Computed values

[MEAM (force field)] TiAl in P4/nmm, -1% uniaxial strain along [100]: lowest zone-center optical phonon frequency (negative if imaginary) = 91.23 cm^-1
[DFT (LDA)] Fe3Co3Mg2C2 in P4mm, No. 99: magnetization M = 0.49 Bohr magnetons per atom
[DFT-PBE] Ca2MnCoO6 in P4/mmm, No. 123: electronic DOS in a window of about ±0.2 eV centered on the Fermi energy = 0.569 states/eV per atom, electron spin polarization in an energy window around EF = 0.35 %, max. atomic spin moment ms = 2.382 μB
[DFT (LDA)] In2Ga3N5 in R3m, No. 160 (remark: doubtful: the gap is so narrow that the bands may be inverted): directionally averaged hole effective mass (harmonic mean) = 0.187 m_0
[DFT-PBEsol] BaSrRu2O6 in Amm2, No. 38, +1% axial strain along [001] at fixed cross-section: electronic DOS in a window of about ±0.2 eV centered on the Fermi energy = 0.655 states/eV per atom, ΔE vs. the undeformed cell = 0.734 meV/atom, σ_uniaxial (tensile > 0) = 2.181 GPa
[revTPSS] CuAu-ordered Ga2SbAs: volume = 25.8 Å³/atom
[PET-OMAD-S (machine-learned potential)] TaAl in P-6m2: total energy with respect to the C2/m structure = -40.18 meV/atom
[MACE-MPA-0 (machine-learned potential)] LaTiO2S in P4/mmm: volume = 15.1 Å³/atom
[SevenNet-l3i5 (machine-learned potential)] TiMo in Cmmm, No. 65, +1% [010] uniaxial strain: ΔE vs. the undeformed cell = 0.659 meV/atom, σ_uniaxial (tensile > 0) = 1.319 GPa
[PET-MAD-S 1.6 (machine-learned potential)] GaBNP in Pmn2_1, No. 31: volume = 11.7 Å³/atom
[PET-MAD-S 1.6 (machine-learned potential)] Rb2NaSbCl6 in Fm-3m, No. 225: volume = 30.4 Å³/atom
[PET-OMat-S (machine-learned potential)] Au3AgCuIn in P-6m2, No. 187, under 2.5 GPa pressure: volume = 17.5 Å³/atom
[DFT-PBE] Li3Cu5 in P3m1: E_form = 0.01 eV per atom
[DFT-PBE] ZrTeSe5 in Amm2, No. 38: calculated energy gap = 0.00 eV
[SevenNet-0 (machine-learned potential)] Ag3AsO3 in R3c, No. 161, +1% isotropic strain within the (0001) plane: volume = 14.7 Å³/atom
[SevenNet-0+D3(BJ) (machine-learned potential)] BiSbTe3 in R3m, No. 160, -4.5% [11-20] uniaxial strain: ΔE vs. the undeformed cell = 6.441 meV/atom, σ_uniaxial (tensile > 0) = -1.412 GPa
[PET-OMat-S (machine-learned potential)] Fe3Zn in Pm-3m, No. 221: lowest zone-center optical phonon frequency (negative if imaginary) = 188.8 cm^-1
[DFT-PBEsol] Al3PAs2 in Imm2, No. 44: bulk modulus B = 77 GPa
[DFT-PBE] RuIr2Co in C2/m, No. 12: electronic DOS in a window of about ±0.2 eV centered on the Fermi energy = 1.158 states/eV per atom, average Fermi velocity = 4.160 10⁵ m/s, electron spin polarization in an energy window around EF = -8.75 %, max. atomic spin moment ms = 1.272 μB
[SevenNet-l3i5 (machine-learned potential)] In2PN in P-4m2, No. 115: E_form = 0.03 eV per atom
[DFT-PBE] MgZn6O7 in Cm, No. 8, +1.5% isotropic strain within the (001) plane: calculated smallest direct gap = 0.868 eV
[EAM (force field)] Ti2W5 in Fmmm, +2% uniaxial strain along [100]: volume = 16.5 Å³/atom
[DFT-PBE] Y2Sc2GaN5 in R3m, No. 160: conduction-band effective mass = 0.29 m_0
[MACE-MPA-0 (machine-learned potential)] NbAg3 in Pm-3m, No. 221: volume = 18.5 Å³/atom